DFT results

formula  space group  system  method  remark  result  experiment
magnesium aluminate spinel  -  -  r²SCAN+U  -  ρ 3.58 g/cm^3; formation energy with respect to competing phases -41 meV/atom  density = 3.6 g/cm³ (spinel, 296 K)
TbMoO4Cl  C2/m  -  r²SCAN+rVV10  4f moments left out  net magnetic moment μ 0.00 μB per atom  -
Rh2Sn3S3  R-3  -  derived from AMSET without the carriers' screening of phonons (r²SCAN's bands fitted to HSE06's, with spin-orbit coupling), and from the phonons' Boltzmann equation (r²SCAN)  -  peak p-type ZT at 600 K with the lattice thermal conductivity scaled from 300 K 0.119  -
TaW  Fd-3m, cubic  -  the bands' velocities (r²SCAN, with PBEsol's spin-orbit correction)  -  Drude plasma frequency from r2SCAN, SOC-corrected where applicable 7.64 eV  -
CoNiSi  Pnma, orthorhombic  -  r²SCAN, quasi-harmonic to first order  -  α_V/3 at 300 K (r2SCAN) 10.3 ppm/°C; r2SCAN average linear TEC in the range 300–1000 K 11.2 ppm/°C; average Grüneisen parameter at 300 K (r2SCAN) 1.81; α_V B_T (300 K, r²SCAN) 6.27 MPa/K  -
ZnAlF5·2H2O  Imma, orthorhombic  -  r²SCAN+D4  -  G-modulus 39 GPa; Young's modulus (Y) 99 GPa  -
MgIn5O8(100) slab  F-43m, cubic  -  r²SCAN  -  work function 3.60 eV  -
Ba5Bi3F  I4/mcm, tetragonal  -  HSE  -  HSE06 maximum zone-center phonon frequency without the non-analytical term correction 220 cm⁻¹; HSE06-calculated scattering efficiency S of the strongest Raman band above 50 cm⁻¹ 6417.8 10⁻⁹ per cm and steradian; HSE06-calculated total Raman efficiency S_tot for shifts above 50 cm⁻¹ without LO lines 15340.5 10⁻⁹ per cm and steradian; fraction of the total integrated Raman intensity in the strongest peak (HSE06) 42 %  -
BaSnGe3O9  P-6c2, hexagonal  -  r²SCANh  -  ΔE_f -2.10 eV per atom  -
Mg3Se2S  Cc, monoclinic  temperature: 300, mass of: Se, mass: 127.6  Boltzmann equation in r²SCAN+rVV10, with Se's mass set to 127.6  -  κ_l,avg (300 K, BTE, r2SCAN, mass of one element modified) 9.48 W/mK; maximum directional κ_L at 300 K from the r2SCAN phonon Boltzmann transport equation with one element's mass modified 10.52 W/mK; minimum over directions of the lattice thermal conductivity κ_l at 300 K from r2SCAN Boltzmann transport with mass substitution on one element 8.51 W/mK; ratio of maximum to minimum directional lattice thermal conductivity at 300 K from the Boltzmann transport equation with r2SCAN and an altered atomic mass for one element 1.24; direction-averaged κ_L at 300 K without isotope scattering (r2SCAN phonon BTE, modified atomic mass for one element) 10.07 W/mK; mean fractional linewidth ⟨Γ/ω⟩ at T = 300 K from the phonon BTE (r2SCAN, one element assigned a different mass) 0.75 %  -
Y6RuSe5(010) slab  C2/m, monoclinic  -  r²SCAN  -  work function 2.80 eV  -
Ca2GeO4  Pnma  -  PBE0  -  calculated VBM–CBM gap 6.21 eV  -
sinhalite (MgAlBO4)  -  -  Boltzmann equation in r²SCAN+rVV10  -  wave-like tunneling fraction of the lattice thermal conductivity at 300 K from the Boltzmann transport equation with r2SCAN 2.63 %; lattice thermal conductivity anisotropy ratio κ_max/κ_min at 300 K (BTE, r2SCAN) 1.95; lowest principal lattice thermal conductivity at 300 K from the phonon Boltzmann equation with r2SCAN force constants 12.83 W/mK; mean fractional phonon linewidth at T = 300 K from r²SCAN Boltzmann transport calculations 0.90 %; average κ_lat (r2SCAN+vdW, 300 K) 20.59 W/mK  -
TiMn2Ga5  I4/mmm  -  r²SCAN  -  ΔE_f -0.31 eV per atom  -
Cs3Te2Se2  P-1, triclinic  -  G0W0@r²SCAN  -  τ_e at 2 eV (G₀W₀) 3.3 fs; G₀W₀ IMFP for 2 eV electrons 0.8 nm; G₀W₀ IMFP for 5 eV electrons 0.94 nm; G0W0 hole lifetime at 2 eV 1.4 fs; hot-hole inelastic mean free path λ_h at 2 eV from one-shot GW 0.3 nm  -
rhombohedral BiAlO3  -  -  r²SCAN+rVV10  -  BTE-calculated LTC along the a axis at 300 K using r2SCAN 4.99 W/mK; κ_L along b at 300 K (r2SCAN, phonon BTE) 4.99 W/mK; lattice thermal conductivity along the c axis at 300 K (BTE, r2SCAN) 5.43 W/mK; thermal-conductivity-weighted median phonon mean free path at 300 K from r2SCAN BTE calculations 43.3 nm; average lattice thermal conductivity κ_L at 300 K without isotope scattering (Boltzmann transport equation, r2SCAN) 5.14 W/mK; 4ph scattering rate Γ_4ph normalised by the total rate for heat-carrying modes at 300 K (BTE with r2SCAN force constants) 11.6 %  -
Gd5Ni2Sb  I4/mcm  -  r²SCAN+rVV10  -  ρ 8.58 g/cm^3; formation energy with respect to competing phases 17 meV/atom; atomization energy per atom 4.78 eV per atom; electronic density of states at the Fermi level N(E_F) 0.96 per eV per atom  -
LuSc3Mn4Si4  Pm, monoclinic  -  r²SCAN+rVV10  -  V/N 16.8 Å^3/atom  -
PbDy2O2  I4/mmm, tetragonal  -  r²SCAN  -  G-modulus 35 GPa; Young's modulus (Y) 89 GPa  -
YZnSn  P63/mmc, hexagonal  -  r²SCAN+rVV10  -  ΔE_f -0.63 eV per atom  -
Ag2ZnSiTe4  I-4, tetragonal  temperature: 600, bands: hse06, carriers: holes, doping: 19  AMSET without the carriers' screening of phonons (r²SCAN's bands fitted to HSE06's, with spin-orbit coupling)  -  AMSET-predicted Seebeck coefficient α at n_h = 10¹⁹ cm⁻³ and T = 600 K 346 μV/K; AMSET power factor S²σ at optimal hole doping at 600 K 18.4 μW/(cm K²); p-type PF_max (AMSET, best axis, 600 K) 19.3 μW/(cm K²); p-type power factor anisotropy at 600 K (AMSET, best-axis peak over worst-axis value at the same doping) 1.2; peak p-type ZT at 600 K with an assumed lattice thermal conductivity 0.62  -
Rb3YF6  P21/c, monoclinic  -  r²SCAN0  -  calculated VBM–CBM gap 9.66 eV  -
Ca4Cu3Ga  Pmm2, orthorhombic  -  r²SCAN+rVV10  -  V/N 24.0 Å^3/atom  -
lutetium(III) telluride(102) slab  Fddd, orthorhombic  -  r²SCAN  -  surface energy σ 0.49 J m⁻²  -
TlEr3Te2  Immm, orthorhombic  -  r²SCAN+rVV10  4f moments left out  net magnetic moment μ 0.00 μB per atom  -
ThPt3B  P4mm, tetragonal  -  the Boltzmann equation for a metal (on r²SCAN's electron-phonon coupling, with PBEsol's spin-orbit correction)  -  electron MFP at 300 K (r²SCAN, incl. SOC correction if any) 5.2 nm; ρ_ph(300 K) 32.01 μΩ cm; line resistivity at 8 nm linewidth and 300 K (square cross-section, r2SCAN with any spin-orbit coupling correction) 35.8 μΩ cm; τ_Drude (300 K, r2SCAN, SOC-corrected where applicable) 8.8 fs; maximum-to-minimum directional resistivity ratio from r2SCAN with any spin-orbit coupling correction 1.55; r2SCAN electron-phonon resistivity at 300 K in the lowest-resistivity direction, including any SOC correction 24.41 μΩ cm  -
Zr2O(11-23) slab  P312, trigonal  -  r²SCAN  -  surface energy σ 1.82 J m⁻²  -
Sr2Ge3O8  P63mc  -  r²SCAN  -  ΔE_f -2.15 eV per atom  -
bismuth selenide  Pnma, orthorhombic  -  phonons at Γ and the response to a field (r²SCAN+rVV10)  -  zero-frequency dielectric constant ε(0) given to AMSET 67.4; effective polar optical phonon energy ħω_po 18 meV  -
Cs2Te3(100) slab  Cmc21, orthorhombic  -  r²SCAN+rVV10  -  surface energy σ 0.29 J m⁻²  -
HfNiBi  Pmma  -  r²SCAN  -  V/N 22.4 Å^3/atom  -
NdCu2Si2  I4/mmm  -  r²SCAN, for the best-conducting or the mean polarisation  above a zero of ε1 at 1.11 eV that is too damped to count  lowest plasmon energy for the electric field along the most conductive direction or averaged over directions 15.73 eV  -